cobalt aluminide [P213] (+3% biaxial strain in the (111) plane) was studied in EAM (force field), where its E_strain equals 16.78 meV atom⁻¹ and its mean in-plane stress (negative in compression) equals 7.892 GPa.

Within SevenNet-0+D3(BJ) (machine-learned potential), LaNdO3 [P3m1] (+1% biaxial strain in the (0001) plane) is found to have an E_strain of 2.036 meV atom⁻¹ and a mean in-plane stress (negative in compression) of 2.022 GPa.

ilmenite-type lithium niobate [R-3] (-2.4% biaxial strain in the (0001) plane) was studied in PBEsol, where its E_strain equals 13.10 meV atom⁻¹ and its mean in-plane stress (negative in compression) equals -8.165 GPa.

Within PBEsol, wurtzite indium nitride (+2.4% uniaxial strain along [0001], other dimensions held) is found to have an E_strain of 5.659 meV atom⁻¹ and a tension-positive uniaxial stress of 5.341 GPa.

Within GFN1-xTB (tight binding), Sn5SiGe6 [P3m1] (+3% biaxial strain in the (11-20) plane, other dimensions held) is found to have an E_strain of 20.88 meV atom⁻¹ and a mean in-plane stress (negative in compression) of 3.753 GPa.

Within Stillinger-Weber (force field), α-gallium nitride (+1.6% biaxial strain in the (11-20) plane) is found to have an E_strain of 7.027 meV atom⁻¹ and a mean in-plane stress (negative in compression) of 6.061 GPa.

Within PBEsol, Ge8Se3Te5 [Cm] (-1.5% biaxial strain in the (001) plane) is found to have an E_strain of 2.488 meV atom⁻¹ and a mean in-plane stress (negative in compression) of -0.594 GPa.

Within PBE, RbKHgO2 [I4mm] (-1.2% uniaxial strain along [001]) is found to have an E_strain of 0.711 meV atom⁻¹ and a tension-positive uniaxial stress of -0.764 GPa.

Na2MgSn [P63/mmc] (-1.5% biaxial strain in the (0001) plane) was studied in PBEsol, where its E_strain equals 3.678 meV atom⁻¹ and its mean in-plane stress (negative in compression) equals -1.345 GPa.

Within SevenNet-0 (machine-learned potential), rutile GeO2 [P42/mnm] (-3% biaxial strain in the (001) plane, other dimensions held) is found to have an E_strain of 24.11 meV atom⁻¹ and a mean in-plane stress (negative in compression) of -14.42 GPa.

SmB5P [P4mm] (+3.6% uniaxial strain along [001], other dimensions held) was studied in SevenNet-0 (machine-learned potential), where its E_strain equals 2.028 meV atom⁻¹ and its tension-positive uniaxial stress equals 1.986 GPa.

Al4SbAs3 [P-43m] (+0.75% biaxial strain in the (001) plane) was studied in MACE-MPA-0+D3(BJ) (machine-learned potential), where its E_strain equals 0.718 meV atom⁻¹ and its mean in-plane stress (negative in compression) equals 0.633 GPa.

In8AsPSb6 [Imm2] (+0.75% uniaxial strain along [100]) was studied in r2SCAN, where its E_strain equals 0.330 meV atom⁻¹ and its tension-positive uniaxial stress equals 0.410 GPa.

Zn2SSe [P3m1] (+4.5% uniaxial strain along [11-20], other dimensions held) was studied in AM05, where its E_strain equals 13.20 meV atom⁻¹ and its tension-positive uniaxial stress equals 4.527 GPa.

Ru4GeSi3 [R3] (+1.5% uniaxial strain along [0001], other dimensions held) was studied in r2SCAN, where its E_strain equals 3.534 meV atom⁻¹ and its tension-positive uniaxial stress equals 5.632 GPa.

A sheet of Zr2SSe2Te (+2% biaxial strain in its plane) was studied in PBEsol, where its E_strain equals 6.507 meV atom⁻¹ and its avg. in-plane σ2D (tension > 0) equals 1.321 N/m.

Within PET-OMat-S (machine-learned potential), anatase-type tin dioxide [I41/amd] (-3% uniaxial strain along [110], other dimensions held) is found to have an E_strain of 8.403 meV atom⁻¹ and a tension-positive uniaxial stress of -6.458 GPa.

Within PBE, Ga5P2Bi3 [Imm2] (-3% biaxial strain in the (100) plane) is found to have an E_strain of 15.79 meV atom⁻¹ and a mean in-plane stress (negative in compression) of -3.004 GPa.

A free-standing 2D crystal of Mo2SSe3 (-0.8% biaxial strain in its plane) was studied in PET-MAD-S 1.6 (machine-learned potential), where its E_strain equals 1.652 meV atom⁻¹ and its avg. in-plane σ2D (tension > 0) equals -1.079 N/m.

TaWCo6 [P-6m2] (+1.5% biaxial strain in the (0001) plane) was studied in EAM (force field), where its E_strain equals 6.442 meV atom⁻¹ and its mean in-plane stress (negative in compression) equals 5.442 GPa.

Within GFN1-xTB (tight binding), AlB5N6 [Cm] (+1.6% biaxial strain in the (001) plane) is found to have an E_strain of 7.718 meV atom⁻¹ and a mean in-plane stress (negative in compression) of 11.08 GPa.

Within LDA, Y3C2Br [P-3m1] (+1.5% biaxial strain in the (0001) plane, other dimensions held) is found to have an E_strain of 6.500 meV atom⁻¹ and a mean in-plane stress (negative in compression) of 3.699 GPa.

rock salt titanium nitride [Fm-3m] (+1% uniaxial strain along [110]) was studied in GFN1-xTB (tight binding), where its E_strain equals 0.821 meV atom⁻¹ and its tension-positive uniaxial stress equals 2.610 GPa.

Pt2GeSi [Pmc21] (-4.5% uniaxial strain along [010], other dimensions held) was studied in PET-OMat-S (machine-learned potential), where its E_strain equals 25.34 meV atom⁻¹ and its tension-positive uniaxial stress equals -11.93 GPa.

Within PBE, layered lithium cobalt oxide (+2% biaxial strain in the (0001) plane) is found to have an E_strain of 7.653 meV atom⁻¹ and a mean in-plane stress (negative in compression) of 7.656 GPa.

SiGeC14 [Imm2] (+1.5% biaxial strain in the (100) plane) was studied in PBE (remark: doubtful), where its E_strain equals 7.758 meV atom⁻¹.

Within PBE, Na2TaNbO6 [R-3] (-1% uniaxial strain along [0001]) is found to have an E_strain of 0.916 meV atom⁻¹ and a tension-positive uniaxial stress of -2.112 GPa.

Within PBE, orthorhombic tridymite (silica) [C2221] (-0.75% uniaxial strain along [100]) is found to have an E_strain of 0.264 meV atom⁻¹ and a tension-positive uniaxial stress of -0.404 GPa.

Within PBEsol, Ga2PAs [Pmn21] (+1% biaxial strain in the (001) plane) is found to have an E_strain of 1.573 meV atom⁻¹ and a mean in-plane stress (negative in compression) of 1.218 GPa.

CuNbO3 [R-3c] (-2.4% uniaxial strain along [1-100]) was studied in PET-OMat-S (machine-learned potential), where its E_strain equals 3.320 meV atom⁻¹ and its tension-positive uniaxial stress equals -3.923 GPa.

Within LDA, Al2NP [R3m] (+1% uniaxial strain along [11-20]) is found to have an E_strain of 0.501 meV atom⁻¹ and a tension-positive uniaxial stress of 1.239 GPa.

Within LAK, a free-standing 2D crystal of MoSeTe (+1.5% biaxial strain in its plane) is found to have an E_strain of 5.539 meV atom⁻¹ and an avg. in-plane σ2D (tension > 0) of 1.653 N/m.